## gaseous GaF3(thf)⁺, doublet, in loosely held pieces, cation of: trifluoro(tetrahydrofuran)gallium
ωB97X-D3(BJ) results
shortest Ga-F distance: 1.707 Å
Ga-O distance: 3.981 Å